Simulation summary

gallium substituted for silicon at site 5 (next to 2 Ti and 3 Si) in atomic layer 1 of wide sample 9 of an amorphous Ti<sub>0.50</sub>Si<sub>0.50</sub> contact on silicon by r²SCAN => volume expansion caused by the dopant 4.45 Å³, energy remaining after the dopant is removed 0.00090 eV, magnitude of the irreversible volume change left after dopant removal 0.29 Å³